Calculated properties

| formula | symmetry | system | functional | remark | result |
|---|---|---|---|---|---|
| inverse perovskite Ba3OPb | Pm-3m | r2SCAN structure | HSE06 | without dispersion, so weakly bound layers or chains may lie too far apart; its Fermi surface is small, so slight doping could change this greatly; it has a gap, or nearly one, in some functional, so may be no metal | ballistic conductance per area (across the (001) plane) 0.00809 ×10¹⁵ S/m²; ballistic conductance per area (across the (110) plane) 0.00765 ×10¹⁵ S/m²; ballistic conductance per area (across the (111) plane) 0.00774 ×10¹⁵ S/m² |
| K2Mg5Sn3 | I4/mmm | r2SCAN structure | HSE06 | - | ballistic conductance per area (across the (001) plane) 0.0271 ×10¹⁵ S/m²; ballistic conductance per area (across the (100) plane) 0.105 ×10¹⁵ S/m²; ballistic conductance per area (across the (110) plane) 0.109 ×10¹⁵ S/m²; ballistic conductance per area (across the (101) plane) 0.103 ×10¹⁵ S/m²; ballistic conductance per area (across the (111) plane) 0.108 ×10¹⁵ S/m² |
| InLa2Si2 | Pbam | r2SCAN structure, axes c < a < b | r2SCAN + SOC | - | ballistic conductance per area (across the (001) plane) 0.338 ×10¹⁵ S/m²; ballistic conductance per area (across the (100) plane) 0.146 ×10¹⁵ S/m²; ballistic conductance per area (across the (010) plane) 0.177 ×10¹⁵ S/m²; ballistic conductance per area (across the (110) plane) 0.153 ×10¹⁵ S/m²; ballistic conductance per area (across the (101) plane) 0.299 ×10¹⁵ S/m²; ballistic conductance per area (across the (011) plane) 0.327 ×10¹⁵ S/m² |
| Au3Rb2 | Immm | r2SCAN structure, axes a < b < c | r2SCAN + SOC | - | ballistic conductance per area (across the (001) plane) 0.0968 ×10¹⁵ S/m²; ballistic conductance per area (across the (100) plane) 0.252 ×10¹⁵ S/m²; ballistic conductance per area (across the (010) plane) 0.266 ×10¹⁵ S/m²; ballistic conductance per area (across the (110) plane) 0.303 ×10¹⁵ S/m²; ballistic conductance per area (across the (101) plane) 0.242 ×10¹⁵ S/m²; ballistic conductance per area (across the (011) plane) 0.249 ×10¹⁵ S/m² |
| PdSr2 | Pnma | r2SCAN structure, axes b < a < c | HSE06 | - | ballistic conductance per area (across the (111) plane) 0.197 ×10¹⁵ S/m² |
| Ge5Ir3Y2 | Ibam | r2SCAN structure, axes c < a < b | r2SCAN + SOC | - | ballistic conductance per area (across the (111) plane) 0.201 ×10¹⁵ S/m² |
| Hf3Sb | I-4 | r2SCAN structure | r2SCAN | - | ballistic conductance per area (across the (001) plane) 0.210 ×10¹⁵ S/m²; ballistic conductance per area (across the (100) plane) 0.131 ×10¹⁵ S/m²; ballistic conductance per area (across the (110) plane) 0.135 ×10¹⁵ S/m²; ballistic conductance per area (across the (101) plane) 0.200 ×10¹⁵ S/m²; ballistic conductance per area (across the (111) plane) 0.194 ×10¹⁵ S/m² |
| ThCr2Si2-type Ir2Si2Y | - | r2SCAN structure | LAK | - | ballistic conductance per area (across the (001) plane) 0.533 ×10¹⁵ S/m²; ballistic conductance per area (across the (100) plane) 0.382 ×10¹⁵ S/m²; ballistic conductance per area (across the (110) plane) 0.364 ×10¹⁵ S/m²; ballistic conductance per area (across the (101) plane) 0.410 ×10¹⁵ S/m²; ballistic conductance per area (across the (111) plane) 0.390 ×10¹⁵ S/m² |
| CuLaSn | P63/mmc | r2SCAN structure | r2SCAN + SOC | - | ballistic conductance per area (across the (0001) plane) 0.0650 ×10¹⁵ S/m²; ballistic conductance per area (across the (10-10) plane) 0.131 ×10¹⁵ S/m²; ballistic conductance per area (across the (11-20) plane) 0.134 ×10¹⁵ S/m²; ballistic conductance per area (across the (10-11) plane) 0.124 ×10¹⁵ S/m² |
| Au2Sc2Sn | P4/mbm | r2SCAN structure | r2SCAN | - | ballistic conductance per area (across the (001) plane) 0.634 ×10¹⁵ S/m²; ballistic conductance per area (across the (100) plane) 0.228 ×10¹⁵ S/m²; ballistic conductance per area (across the (110) plane) 0.220 ×10¹⁵ S/m²; ballistic conductance per area (across the (101) plane) 0.596 ×10¹⁵ S/m²; ballistic conductance per area (across the (111) plane) 0.565 ×10¹⁵ S/m² |
| La2RhIn8 | P4/mmm | r2SCAN structure | r2SCAN | - | ballistic conductance per area (across the (001) plane) 0.277 ×10¹⁵ S/m²; ballistic conductance per area (across the (100) plane) 0.461 ×10¹⁵ S/m²; ballistic conductance per area (across the (110) plane) 0.482 ×10¹⁵ S/m²; ballistic conductance per area (across the (101) plane) 0.450 ×10¹⁵ S/m²; ballistic conductance per area (across the (111) plane) 0.470 ×10¹⁵ S/m² |
| C15 CaPd2 | Fd-3m | r2SCAN structure | HSE06 | - | ballistic conductance per area (across the (001) plane) 0.321 ×10¹⁵ S/m²; ballistic conductance per area (across the (110) plane) 0.323 ×10¹⁵ S/m²; ballistic conductance per area (across the (111) plane) 0.326 ×10¹⁵ S/m² |